Simulation summary

compound & symmetry & system & theory & computed VBM–CBM gap [eV] & expt. \\
\hline
Ta$_{2}$CrCo & I4/mmm, tetragonal & - & hybrid DFT (HSE06) & 0.0 & - \\
C40 CrSi$_{2}$ & P6$_{2}$22, hexagonal & - & GW (G₀W₀@HSE06) & 0.8 & band gap 0.35 eV (C40, thermal gap, resistivity and Hall effect) \\
Al3PSb2 & I-4m2 & -1.5% biaxial strain in the (001) plane & DFT-LDA & 0.7 & - \\
ZrMoRu & I4mm, tetragonal & fixed ZrTaRu cell & HSE12s & 0.0 & - \\
Ta$_{4}$N$_{3}$ & I4/mmm, tetragonal & +2.4% uniaxial deformation along [001], cell otherwise fixed & hybrid DFT (HSE06) & 0.0 & - \\
ScAgCr$_{2}$O$_{8}$ & I$\bar{4}$m2, tetragonal & pressurized to 2.5 GPa & hybrid DFT (HSE06) & 1.9 & - \\
SbSeH & P$\bar{1}$, triclinic & - & HSEsol & 0.0 & - \\
Be$_{2}$SnSiP$_{4}$ & I$\bar{4}$, tetragonal & - & vdW-DF3-opt1 & 0.8 & - \\
MgIn$_{2}$Se$_{4}$ & P$\bar{4}$2m, tetragonal & - & revPBE0 & 2.8 & - \\
In3AlSbP3 & Pmm2 & on the lattice of In3AlAsP3 & r²SCAN+SOC & 1.1 & - \\
GaAl2As3 & P31m & on the lattice of GaAl2P3 & hybrid DFT (HSE06) & 2.0 & - \\
Rb$_{2}$SrOsO$_{6}$ & Fm$\bar{3}$m, cubic & - & DD-RSH-CAM & 2.9 & - \\
CsIBr6 & R-3m & - & DFT (PBEsol) & 1.0 & - \\
TaNb2Cu6In3 & Cmmm & - & hybrid DFT (HSE06) & 0.0 & - \\
Cd$_{2}$InPN$_{4}$ & Pmn2$_{1}$, orthorhombic & fixed Mg$_{2}$InPN$_{4}$ cell & PBEsol+D3(BJ) & 0.8 & - \\
CsTaOBrF$_{3}$ & P1, triclinic & - & RS-DDH+SOC & 5.6 & - \\